The (100) facet of CoPt3 (I4/mmm, no. 139) (5.7 Å film) was studied in r2SCAN+rVV10 (remark: doubtful: it includes the strain energy of another functional's geometry), where its surface energy per unit area equals 2.43 J m⁻².